gaseous CoCl2(NMe3) (name: dichloro(trimethylamine)cobalt) was studied in ωB97M-V//ωB97X-D3(BJ), where its Co 3d contribution to the orbital from which the electron is removed in vertical ionisation equals 80 %, its Cl 3p contribution to the orbital from which the electron is removed in vertical ionisation equals 13 %, its Co 4s contribution to the orbital from which the electron is removed in vertical ionisation equals 5 % and its rms radius of the hole orbital for vertical ionization equals 1.2 angstrom.
gaseous Co(O2CH)2 (name: bis(formato)cobalt) was studied in ωB97M-V//ωB97X-D3(BJ), where its Co 3d contribution to the orbital from which the electron is removed in vertical ionisation equals 90 %, its Co 4s contribution to the orbital from which the electron is removed in vertical ionisation equals 5 % and its rms radius of the hole orbital for vertical ionization equals 0.9 angstrom.
gaseous CoCp(CNMe) (name: (cyclopentadienyl)(methyl isocyanide)cobalt) was studied in ωB97M-V//ωB97X-D3(BJ), where its Co 3d contribution to the orbital from which the electron is removed in vertical ionisation equals 94 %, its C 2p contribution to the orbital from which the electron is removed in vertical ionisation equals 5 % and its rms radius of the hole orbital for vertical ionization equals 0.9 angstrom.
gaseous Co(SiH3)(CO)3 (name: tricarbonyl(silyl)cobalt) was studied in ωB97M-V//ωB97X-D3(BJ), where its Co 3d contribution to the orbital from which the electron is removed in vertical ionisation equals 71 %, its C 2p contribution to the orbital from which the electron is removed in vertical ionisation equals 10 %, its O 2p contribution to the orbital from which the electron is removed in vertical ionisation equals 8 % and its rms radius of the hole orbital for vertical ionization equals 1.4 angstrom.